{"compound": "Mo (molybdenum)", "system": "substitutional Ir", "method": "DFT (PBEsol)", "remark": "this method missed its lab check", "diagonal component of the isotropic elastic dipole tensor, P_11 = P_22 = P_33 (positive for lattice expansion) [eV]": -2.3}
{"compound": "Cu (copper)", "system": "Ni-vacancy complex, at the global minimum of its migration energy profile", "method": "RPBE", "remark": "a rival form or path lies close; the same calculation in PBEsol missed its lab check", "diagonal component of the isotropic elastic dipole tensor, P_11 = P_22 = P_33 (positive for lattice expansion) [eV]": -4.2}
{"compound": "Si (elemental silicon)", "system": "Zn interstitial, lowest formation energy configuration for each q", "method": "DFT (r2SCAN)", "principal value of the isotropic elastic dipole tensor, P, for q = +1 and E_F = E_VBM (positive = expansive) [eV]": 6.2}
{"compound": "3C-carborundum", "space_group": "F-43m", "system": "Si vacancy, lowest formation energy configuration for each q", "method": "DD-r²SCAN", "remark": "not checked against measurements", "principal value of the isotropic elastic dipole tensor, P, for q = -1 and E_F = E_VBM (positive = expansive) [eV]": 3.7}